Calculated properties

| Formula | Space group | Theory | Volume per atom [Å^3/atom] |
|---|---|---|---|
| triclinic Ga<sub>4</sub>Al<sub>4</sub>Si<sub>3</sub>GeO<sub>20</sub> | P1 | MACE-MPA-0 (machine-learned potential) | 11.8 |